DFT-PBEsol run on Ni4Nb2O9 [Pbcn] finished: ΔEf = -1.61 eV per atom
DFT (r2SCAN) run on Pr₃Si₂S₈Br(100) surface [C2/c, no. 15] finished: surface energy γ = 0.45 J/m^2
DFT (r2SCAN) run on Zr₂W₃Si₄ [Pnma, no. 62] finished: crystallographic density Dx = 10.03 g/cm^3, signed distance to the hull of all other phases (positive above) = -14 meV per atom, cohesion energy = 6.57 eV per atom, D(EF) = 0.47 per eV per atom
r2SCAN+U run on Ba₂Ti₃Nb₄O₁₈ [P2₁/c, no. 14] finished: energy required to liberate one O₂ molecule = 7.81 eV per molecule, first-stage gravimetric O₂ release capacity = 2.4 %
r2SCAN+rVV10 run on Mg4VO5 [I4/m] finished: ΔEf = -2.86 eV per atom
HSE06, as a correction to r2SCAN+rVV10 run on CaFeTeO₆(001) surface [C2, no. 5] finished: ionisation energy calculated with HSE06 = 5.59 eV, EA (HSE06) = 3.52 eV
derived from a search for surface states (r2SCAN) run on calcite-type GaBO3 [R-3c] finished: semi-local surface gap normalised to the bulk value, Eg,surf/Eg,bulk = 80 %
DFT (r2SCAN) run on Mg8PdPt2 [Immm], (013) surface finished: work function φ = 3.38 eV